{"compound": "α-Al2O3", "space_group": "R-3c", "system": "Mg on Al's site, net spin 1 μB at charge 0 and 0 μB at charge -1", "method": "DD-r2SCAN + one-dimensional multiphonon theory with HSE06 coupling", "remark": "from an extrapolated curve; near or past the s-wave limit, so it only shows fast capture; such values missed their lab check badly, and real capture can be far faster", "direct NMP hole capture cross section, 300 K, charge state -1 [cm²]": 2.7e-13}
{"compound": "alpha-quartz SiO2", "space_group": "P3221", "system": "C on O's site next to Hf on Si's site, in its lowest form at each charge", "method": "HSE06 hybrid DFT", "remark": "depends on the cell's size; the pair may not be bound; its two charges lie on unlike sites or axes; not checked against measurements", "ε(1+/0) − Ev [eV]": 2.98, "∂(ε(+1/0) − E_VBM)/∂P [meV/GPa]": 147, "pressure coefficient of the energy separation from the (+1/0) level up to the CBM [meV/GPa]": -42}
{"compound": "monoclinic hafnium dioxide", "space_group": "P21/c, #14", "system": "F substituting for O neighboring Lu substituting for Hf, on the O site with 3 Hf neighbours at a mean 2.08 Å, net spin 0 μB at charge 0 and 1 μB at charge -1", "method": "HSE06 hybrid DFT", "remark": "depends on the cell's size; the host also self-traps holes; such values missed their lab check", "PL band width W(0 K) for hole capture by the -1 state [eV]": 0.54}
{"compound": "reaction Rh(CH2CHCH2)3* + O* → Rh(CH2CHCH2)2* + CH2CHCH2O* on Rh(111) precovered with 5.7 CO per nm²", "system": "1.57 nm² cell", "method": "optB88-vdW//rev-vdW-DF2", "remark": "the same calculation in rev-vdW-DF2 missed its lab check on clean surfaces' barriers; an adsorbed state may be short-lived; the barrier may be too low, as DFT didn't follow the whole path; DFT didn't follow the whole path", "E_act vs. separately adsorbed reactants [eV]": 1.51}
{"compound": "the reaction Ru(CH3)Cp(CO)2* → Ru(cyclo[CCHCHCHCH])(CH3)(CO)2* + H* on Ru(0001) precovered with 10.1 O per nm²", "system": "1.59 nm² cell", "method": "RPBE//rev-vdW-DF2", "remark": "it binds differently on the clean surface", "transition-state energy relative to that on the clean surface, both referenced to the gas phase [eV]": 1.78}
{"compound": "amorphous oxide with a metal composition of In:Ga:Zn = 5:1:6", "system": "H atom (of a hydroxyl; nearest O at 0.969 and 2.35 Å; its O has In at 2.19 Å (which has 5 O), In at 2.19 Å (6 O), In at 2.25 Å (5 O)) at interstitial H (charge +1; as a hydroxyl; nearest metals In at 2.5 Å, In at 2.6 Å, In at 2.7 Å, Ga at 2.7 Å and Zn at 3.0 Å)", "method": "HSE06 on r2SCAN geometries", "remark": "such values missed their lab check, which had only other elements; a learned potential made the glass", "C_Q (e²qQ/h) of ²H [MHz]": 0.294, "EFG tensor asymmetry": 0.03}
{"compound": "adsorbate-free AlN(10-10)", "system": "gain peak (mostly the C-H stretch of CH3 bonded to N) in the infrared difference spectrum (after less before, reacting groups only, field normal to the surface, 20 cm-1 line width) of the step Hf(NMe2)4 → Hf(NMe2)3* + NMe2*, 0.9 nm² cell", "method": "r2SCAN+rVV10", "remark": "the product may have lower forms", "vibrational frequency in the harmonic approximation [1/cm]": 2538}
{"compound": "monoclinic zirconium oxide", "system": "La substituting for Zr neighboring Nb substituting for Zr, charge -1, spin 1/2, about C1 symmetry, nucleus: O with 1 Zr at 2.02 Å, 1 Nb at 2.03 Å and 1 La at 2.41 Å, 2.03 Å from the atom with the most spin", "method": "r2SCAN on HSE06 geometries", "¹⁷O quadrupole coupling constant [MHz]": -1.81, "net unpaired spin inside the atomic Voronoi polyhedron [electrons]": 0.035}
{"compound": "amorphous Ga2O3", "system": "O atom (neighbours Ga at 1.85 Å (which has 4 O), Ga at 1.85 Å (4 O), Ga at 1.92 Å (3 O); 3.68 Å from the defect) at an O vacancy holding one H (charge 0; as H on metal; the missing O was bonded to 3 Ga; nearest metals Ga at 1.8 Å, Ga at 2.3 Å, Ga at 2.8 Å, Ga at 3.1 Å and Ga at 3.6 Å)", "method": "r2SCAN meta-GGA", "remark": "a learned potential made the glass; this form is never the stable one in HSE06", "s-orbital spin population in the atom's PAW sphere [electrons]": 0.018, "α minus β p-electron population in the atom's PAW sphere [electrons]": 0.049}
{"compound": "fluorinated bixbyite Y2O3(111), F areal density 3.1 × 10¹⁴ cm⁻²", "system": "ligand transfer F* + HCl → Cl* + HF, which hands Cl to a top Y atom (originally bonded to 3 O and 3 F), 1.94 nm² cell", "method": "rev-vdW-DF2//r2SCAN+rVV10", "remark": "not checked against measurements; the ligand ends on another atom", "energy of reaction between the separated reactants and the separated products [eV]": -0.33}
{"compound": "amorphous In2O3 (a-In2O3)", "system": "O atom (bonded to 4 In; 3.02 Å from the defect) at interstitial H (charge +1; as a hydroxyl; nearest metals In at 2.4 Å, In at 2.6 Å, In at 2.7 Å, In at 2.9 Å and In at 3.0 Å)", "method": "HSE06 on r2SCAN geometries", "remark": "such values missed their lab check; a learned potential made the glass", "¹⁷O QCC (C_Q) [MHz]": 2.15}
{"compound": "reaction AlH(dmap)* → Al(dmap)* + H* on Al/Cu-terminated η2-CuAl(001) (axes b < c < a)", "system": "dmap: 1-dimethylamino-2-propoxide", "method": "r2SCAN+rVV10//rev-vdW-DF2", "remark": "the same calculation in rev-vdW-DF2 missed its lab check", "energy barrier for the surface reaction from the adsorbed initial state [eV]": 0.70}
{"compound": "tetragonal MoSi2 (moly disilicide)", "space_group": "I4/mmm, #139", "system": "vacancy-mediated Ga diffusion, on Si's site, paired with a vacancy of Si", "method": "optB86b-vdW on r2SCAN geometries", "remark": "not checked against measurements; activation energies built on it missed their lab check", "in-plane migration barrier, (001) plane [eV]": 0.56, "upper bound on the migration barrier for three-dimensional diffusion [eV]": 1.19, "highest saddle-point energy for solute jumps, relative to the most stable solute–vacancy pair [eV]": 0.31}
{"compound": "an O vacancy with added 2 F near the interface of nitrided SiO2 on the polar faces of 4H-SiC", "system": "0.6 Å into the amorphous SiO2 from interface 2, the C face, (000-1), of 4H-SiC against nitrided SiO2", "method": "HSE06 hybrid DFT", "remark": "one site in one model; its rebonding leaves an atom further out short of a bond; its depth differs with its charge; this method missed its lab check", "C-13 A_iso for the atom with the most unpaired spin in the -1 charge state [MHz]": 77.9}
{"compound": "SiH2(NHtBu)2 adsorbed on fluorinated rutile SnO2(110), with 4.7 terminal F and 4.7 bridging F per nm²", "system": "coverage 0.58 per nm², reacted: its Si on 1 F, rearranged, and in the adsorbate 1 Si-H bond opened and 1 N-H bond formed", "method": "r2SCAN+rVV10", "remark": "not checked against measurements; electrons probably enter the slab's conduction band, so it's sensitive to the cell and method; depends on the slab's thickness; other products may be lower", "ΔE_ads, reactive, from the gas phase (exothermic < 0) [eV]": -3.58}
{"compound": "non-crystalline Si2N2O", "system": "reaction Si-N + HCl → Si-Cl + H-N of one molecule with one Si-N bond, at one 1.72 Å bond picked for a low transition state, with the attacked Si bonded to 1 O and 3 N, and the leaving N to 3 Si at angles of 87° and 122° to the bond, at the transition state", "method": "r2SCAN+rVV10", "remark": "a learned potential made the glass; the highest of 2 saddles; the attacked bond doesn't fully break", "q_Bader(attacked Si) [e]": 3.13, "Bader effective charge of the departing N atom [e]": -2.17, "Bader effective charge of the Cl atom originating from the molecule [e]": -0.61, "AIM charge on the hydrogen atom being transferred [e]": 0.43}